Calculated properties

Crystal, System, Functional, Mean bond length from Sn to the ligand's phenolic O [Å], Mean bond length from Sn to hydroxide [Å], Number of hydrogen bonds donated to the outer waters, Number of hydrogen bonds accepted from the outer waters
aqueous species Sn(C₆H₄O₂)(OH)₄²⁻, "octahedral, singlet, ligand bound by 2 phenolic O; ligand, in any protonation state: catecholate", B3LYP-D4/C-PCM with 12 explicit outer waters, 2.120, 2.075, 3, 10